First-principles data

r²SCAN run on MgZn2-type KPb2, r2SCAN lattice parameters and atomic positions finished: ballistic-limit conductance per cross-sectional area, current crossing the (0001) plane = 0.304 ×10¹⁵ S/m², ballistic-limit conductance per cross-sectional area, current crossing the (10-10) plane = 0.322 ×10¹⁵ S/m², ballistic-limit conductance per cross-sectional area, current crossing the (11-20) plane = 0.341 ×10¹⁵ S/m², ballistic-limit conductance per cross-sectional area, current crossing the (10-11) plane = 0.342 ×10¹⁵ S/m²
r²SCAN run on Ca3Ir4Si4 in No. 217, r2SCAN lattice parameters and atomic positions finished: ballistic-limit conductance per cross-sectional area, current crossing the (001) plane = 0.217 ×10¹⁵ S/m², ballistic-limit conductance per cross-sectional area, current crossing the (110) plane = 0.223 ×10¹⁵ S/m², ballistic-limit conductance per cross-sectional area, current crossing the (111) plane = 0.230 ×10¹⁵ S/m²
r2SCAN + spin-orbit coupling run on HfReSi in P-62m, r2SCAN structure finished: ballistic-limit conductance per cross-sectional area, current crossing the (0001) plane = 0.306 ×10¹⁵ S/m², ballistic-limit conductance per cross-sectional area, current crossing the (10-10) plane = 0.131 ×10¹⁵ S/m², ballistic-limit conductance per cross-sectional area, current crossing the (11-20) plane = 0.135 ×10¹⁵ S/m², ballistic-limit conductance per cross-sectional area, current crossing the (10-11) plane = 0.278 ×10¹⁵ S/m²
r2SCAN + spin-orbit coupling run on Y4PdGa12 in No. 229, r2SCAN lattice parameters and atomic positions finished: ballistic-limit conductance per cross-sectional area, current crossing the (001) plane = 0.278 ×10¹⁵ S/m², ballistic-limit conductance per cross-sectional area, current crossing the (110) plane = 0.277 ×10¹⁵ S/m², ballistic-limit conductance per cross-sectional area, current crossing the (111) plane = 0.284 ×10¹⁵ S/m²
r²SCAN run on PdBe12 in No. 139, r2SCAN lattice parameters and atomic positions finished: ballistic-limit conductance per cross-sectional area, current crossing the (001) plane = 0.416 ×10¹⁵ S/m², ballistic-limit conductance per cross-sectional area, current crossing the (100) plane = 0.322 ×10¹⁵ S/m², ballistic-limit conductance per cross-sectional area, current crossing the (110) plane = 0.303 ×10¹⁵ S/m², ballistic-limit conductance per cross-sectional area, current crossing the (101) plane = 0.404 ×10¹⁵ S/m², ballistic-limit conductance per cross-sectional area, current crossing the (111) plane = 0.394 ×10¹⁵ S/m²
PBEsol run on LuNiGe in No. 62, r²SCAN meta-GGA geometry, axes labelled c, a, b from longest to shortest finished: ballistic-limit conductance per cross-sectional area, current crossing the (111) plane = 0.526 ×10¹⁵ S/m²
PBEsol run on C14 Laves phase ZrRe2, r2SCAN lattice parameters and atomic positions finished: ballistic-limit conductance per cross-sectional area, current crossing the (0001) plane = 0.655 ×10¹⁵ S/m², ballistic-limit conductance per cross-sectional area, current crossing the (10-10) plane = 0.620 ×10¹⁵ S/m², ballistic-limit conductance per cross-sectional area, current crossing the (11-20) plane = 0.626 ×10¹⁵ S/m², ballistic-limit conductance per cross-sectional area, current crossing the (10-11) plane = 0.651 ×10¹⁵ S/m²
TASK run on antifluorite dirhodium phosphide (remark: not checked against measurements) finished: ballistic-limit conductance per cross-sectional area, current crossing the (001) plane = 0.800 ×10¹⁵ S/m², ballistic-limit conductance per cross-sectional area, current crossing the (110) plane = 0.769 ×10¹⁵ S/m², ballistic-limit conductance per cross-sectional area, current crossing the (111) plane = 0.780 ×10¹⁵ S/m², ballistic conductance per area, mean over all planes = 0.780 ×10¹⁵ S/m²
LAK run on Zr5CdPb3 in P63/mcm, r2SCAN structure finished: ballistic-limit conductance per cross-sectional area, current crossing the (0001) plane = 0.486 ×10¹⁵ S/m², ballistic-limit conductance per cross-sectional area, current crossing the (10-10) plane = 0.196 ×10¹⁵ S/m², ballistic-limit conductance per cross-sectional area, current crossing the (11-20) plane = 0.199 ×10¹⁵ S/m², ballistic-limit conductance per cross-sectional area, current crossing the (10-11) plane = 0.415 ×10¹⁵ S/m²
LAK run on Nb3Al2N in No. 213, r2SCAN lattice parameters and atomic positions finished: ballistic-limit conductance per cross-sectional area, current crossing the (001) plane = 0.182 ×10¹⁵ S/m², ballistic-limit conductance per cross-sectional area, current crossing the (110) plane = 0.185 ×10¹⁵ S/m², ballistic-limit conductance per cross-sectional area, current crossing the (111) plane = 0.187 ×10¹⁵ S/m²
LAK run on CaAuGa in Pnma, r2SCAN structure, axes b < a < c finished: ballistic-limit conductance per cross-sectional area, current crossing the (001) plane = 0.419 ×10¹⁵ S/m², ballistic-limit conductance per cross-sectional area, current crossing the (100) plane = 0.294 ×10¹⁵ S/m², ballistic-limit conductance per cross-sectional area, current crossing the (010) plane = 0.429 ×10¹⁵ S/m², ballistic-limit conductance per cross-sectional area, current crossing the (110) plane = 0.390 ×10¹⁵ S/m², ballistic-limit conductance per cross-sectional area, current crossing the (101) plane = 0.383 ×10¹⁵ S/m², ballistic-limit conductance per cross-sectional area, current crossing the (011) plane = 0.449 ×10¹⁵ S/m²
LAK run on A15 V3Sb in No. 223, r2SCAN lattice parameters and atomic positions finished: ballistic-limit conductance per cross-sectional area, current crossing the (001) plane = 0.211 ×10¹⁵ S/m², ballistic-limit conductance per cross-sectional area, current crossing the (110) plane = 0.220 ×10¹⁵ S/m², ballistic-limit conductance per cross-sectional area, current crossing the (111) plane = 0.222 ×10¹⁵ S/m²